First-principles data

## regular Ga–O bond, near-interface, SiO$_{2}$ on GaN polar faces, 0.0 Å into the GaN from interface 1, the Ga face, (0001), of GaN against SiO2, total charge 0, reaction: Ga-O + H2 → Ga-H + H-O
RPBE results
remark: one path at one site in one model; an end point may not be fully relaxed; not checked against measurements
initial-state energy relative to the isolated neutral site and gas-phase H$_{2}$: 0.28 eV
relative energy of the transition state (zero: separated neutral site and H$_{2}$ gas molecule): 0.44 eV
formation energy of the final state from the neutral site and gas-phase H$_{2}$: -0.51 eV

## regular Si–O bond in the interfacial region of Si$_{4}$O$_{5}$N$_{2}$ on Si(001), 1.4 Å into the amorphous Si4O5N2 from interface 1, total charge 0, reaction: among the atoms of Si-O + H2, a step that breaks H-H and forms Si-H and O-H
HISS results
remark: one path at one site in one model; not checked against measurements
initial-state energy relative to the isolated neutral site and gas-phase H$_{2}$: -0.01 eV

## V_O near an interface of the La-doped HfO$_{2}$/SiO$_{2}$/Si(001) stack, 1.8 Å into the amorphous HfO2 from interface 2, the first interface of SiO2 with HfO2, total charge 0, reaction: among the atoms of the O vacancy + H2, a step that breaks La-H, Hf-H and Hf-H and forms La-H, Hf-H and Hf-H
RPBE results
remark: one path at one site in one model; not checked against measurements
initial-state energy relative to the isolated neutral site and gas-phase H$_{2}$: -0.93 eV
formation energy of the final state from the neutral site and gas-phase H$_{2}$: -0.93 eV

## an O vacancy near the interface of HfO2 on Si(001), 1.0 Å into the amorphous HfO2 from interface 2, the lower (001) face of Si against HfO2, total charge 0, reaction: the O vacancy + H2 → 2 H on its cations
DFT (r2SCAN) results
remark: one path at one site in one model; the H2 is bound to the site; may include a change elsewhere in the stack; not checked against measurements
initial-state energy relative to the isolated neutral site and gas-phase H$_{2}$: 0.61 eV
relative energy of the transition state (zero: separated neutral site and H$_{2}$ gas molecule): 0.66 eV
formation energy of the final state from the neutral site and gas-phase H$_{2}$: -0.66 eV